Simulation summary

Compound, Space group, Functional, Wavelength at the reflectance minimum [nm], dip reflectance [%]
trigonal RhPd2Al3, P-3m1, r2SCAN, 470, 29
orthorhombic CoAl5, Pmma, r2SCAN, 540, 61
cubic ScRhIrAl, F-43m, r2SCAN, 400, 31
monoclinic HfTi4Os, C2/m, r2SCAN, 690, 50
monoclinic Ca2ZrTiAs4, P2/m, r2SCAN, 520, 31
hexagonal YScIn, P63/mmc, r2SCAN, 460, 42
orthorhombic YZr2Cu, Immm, r2SCAN, 570, 53
orthorhombic Mg3RhIn, Cmcm, r2SCAN, 480, 51